{"formula": "ZrCu2Sn", "sg": "Fm-3m, No. 225", "xc": "DFT-PBEsol", "remark": "without LO-TO splitting", "highest Γ-point phonon frequency [cm⁻¹]": 177}
{"formula": "2H-TaS2", "sg": "P63/mmc", "case": "-1.5% uniaxial strain along [1-100]", "experiment": "unstrained TaS2 (2H, P63/mmc): a = 3.34 Å; unstrained TaS2 (hexagonal, P63/mmc): density = 6.86 g/cm³", "xc": "r2SCAN+D3(BJ)", "cell parameter a [Å]": 3.287, "lattice parameter c [Å]": 12.12, "theoretical density [g/cm^3]": 7.106, "average distance from each atom to its closest neighbor [Å]": 2.452, "shortest S nearest-neighbour distance [Å]": 2.452, "largest S–ligand distance in the first coordination shell [Å]": 2.467}
{"formula": "AgCu8", "sg": "I4/mmm, No. 139", "case": "+1.6% (001) biaxial strain", "xc": "hybrid DFT (HSE06)", "remark": "doubtful: the k-mesh, or the interpolation on it, may be too coarse", "DOS within ~0.2 eV of EF [states/eV per atom]": 0.237}
{"formula": "Mg4ZnO5", "sg": "I4/mmm", "case": "at 3 GPa", "xc": "DFT-PBEsol", "lowest ω_opt(Γ) (< 0 if imaginary) [cm⁻¹]": 130.8, "average lattice thermal conductivity at 300 K [W m⁻¹ K⁻¹]": 23.52, "300 K lattice thermal conductivity (LTC) transverse to the c axis [W m⁻¹ K⁻¹]": 26.38, "average lattice thermal conductivity of the isotopically pure crystal at 300 K [W m⁻¹ K⁻¹]": 24.75}
{"formula": "WAgNi4", "sg": "F-43m, No. 216", "xc": "optB88-vdW", "ΔEf [eV/atom]": 0.1}
{"formula": "Si6Sn2CGe3", "sg": "Fmm2, No. 42", "xc": "MS-PBEl", "calculated bandgap [eV]": 0.2}
{"formula": "Sr2Mg2HfScAu4", "sg": "C222", "xc": "PET-OMat-S (machine-learned potential)", "lowest ω_opt(Γ) (< 0 if imaginary) [cm⁻¹]": 50.69}
{"formula": "LuScO4", "sg": "Cm", "case": "on the lattice of LuYO4", "xc": "PBEsol+SOC", "calculated bandgap [eV]": 3.2}
{"formula": "VGeW", "sg": "I4mm", "xc": "r2SCAN+rVV10", "ΔEf [eV/atom]": 0.0}
{"formula": "RuNi2Al2Ge", "sg": "I4/mmm, No. 139", "xc": "DFT-PBEsol", "bulk modulus [GPa]": 188}
{"formula": "ordered KLaS0.5Se1.5", "sg": "P3m1, No. 156", "xc": "SevenNet-0+D3(BJ) (machine-learned potential)", "remark": "without LO-TO splitting", "highest Γ-point phonon frequency [cm⁻¹]": 225}
{"formula": "AuCu4InSn2", "sg": "Pmm2, No. 25", "xc": "DFT (LDA)", "remark": "doubtful: the cell and its end members may not have kept one structure", "mixing enthalpy with respect to Pmm2 AuCu4Sn3 and Pmm2 AuCu4In3 [meV per atom]": 4.417}
{"formula": "Ru3Al5", "sg": "P2/m, No. 10", "xc": "vdW-DF2", "DOS within ~0.2 eV of EF [states/eV per atom]": 0.576}
{"formula": "Zr3ScAu4", "sg": "I4mm, No. 107", "xc": "DFT (r2SCAN)", "DOS within ~0.2 eV of EF [states/eV per atom]": 0.574}
{"formula": "BaScGeF", "sg": "P4/nmm", "xc": "DFT (LDA)", "calculated smallest direct gap [eV]": 0.516}
{"formula": "SbAlF6", "sg": "R-3, No. 148", "xc": "DFT-PBEsol", "bulk modulus [GPa]": 15}
{"formula": "Zn2Cd4Te5Se", "sg": "Cm", "xc": "hybrid DFT (HSE06)", "highest Gamma-point phonon wavenumber of the calculated cell [cm⁻¹]": 193.8, "mixing enthalpy with respect to Cm Cd6Te5Se and Cm Zn6Te5Se [meV per atom]": 6.745}
{"formula": "Rh5Co", "sg": "P4/mmm", "case": "at 6 GPa", "xc": "vdW-DF2", "DOS within ~0.4 eV of EF [states/eV per atom]": 1.369, "highest spin magnetic moment among all atomic sites [μB]": 1.461}
{"formula": "YLuPBiO8", "sg": "I-4m2, No. 119", "xc": "r2SCAN+D3(BJ)", "lowest ω_opt(Γ) (< 0 if imaginary) [cm⁻¹]": 34.28, "average high-frequency dielectric constant": 3.945, "n∞ (orientational average)": 1.986}
{"formula": "La3Zn2Sn", "sg": "P4/mmm", "xc": "DFT-PBEsol", "ΔEf [eV/atom]": -0.4}
{"formula": "Li7TaO6", "sg": "R3, No. 146", "case": "+1.2% (0001) biaxial strain", "xc": "DFT-PBEsol", "E_strain [meV per atom]": 1.433, "mean in-plane stress (negative in compression) [GPa]": 2.052}
{"formula": "Zn2Si2P3Sb", "sg": "C2", "case": "on the lattice of Cd2Si2P3Sb", "xc": "DFT (r2SCAN)", "remark": "doubtful", "average high-frequency dielectric constant": 11.34, "n∞ (orientational average)": 3.368}
{"formula": "IrPdO4", "sg": "Cmmm, No. 65", "xc": "AM05", "net spin moment [Bohr magnetons per atom]": 0.0}
{"formula": "SrPtO3", "sg": "Imma", "case": "+2% biaxial strain in the (100) plane", "xc": "MACE-MPA-0 (machine-learned potential)", "E_strain [meV per atom]": 7.795, "mean in-plane stress (negative in compression) [GPa]": 4.694}
{"formula": "YPdAs", "sg": "F-43m, No. 216", "xc": "EV93", "remark": "doubtful", "electron band mass [m0]": 0.11}
{"formula": "Sc2Cd", "sg": "Cmcm, No. 63", "xc": "hybrid DFT (HSE06)", "calculated bandgap [eV]": 0.0}
{"formula": "ordered LiGeAs0.75P0.25", "sg": "R3m, No. 160", "xc": "r2SCAN+D3(BJ)", "remark": "doubtful: it includes the strain energy of another functional's geometry", "ΔEf [eV/atom]": -0.4}
{"formula": "CuHg2InS4", "sg": "Cm", "xc": "DFT-PBEsol", "Voigt–Reuss–Hill shear modulus [GPa]": 19.79, "VRH-averaged elastic modulus E [GPa]": 53.80, "Poisson's ratio from the Hill-averaged bulk and shear moduli": 0.359, "longitudinal wave speed cL in a polycrystal [km s⁻¹]": 3.750, "vt (polycrystal) [km s⁻¹]": 1.757, "Debye temperature from elastic constants [K]": 207.3}
{"formula": "HfSeH2", "sg": "R3m, No. 160", "case": "keeping the HfSH2 lattice", "xc": "PBEsol0", "calculated bandgap [eV]": 1.6}
{"formula": "CdSn3Se4", "sg": "P4/mmm, No. 123", "xc": "PET-OMat-S (machine-learned potential)", "remark": "without LO-TO splitting", "highest Γ-point phonon frequency [cm⁻¹]": 140}
{"formula": "TiNbCu3Al3", "sg": "P4mm, No. 99", "xc": "DFT-PBEsol", "V/N [Å³ per atom]": 14}
{"formula": "CuAlSn2O6", "sg": "R3, No. 146", "case": "P = 8 GPa", "xc": "PET-OMat-S (machine-learned potential)", "V/N [Å³ per atom]": 11}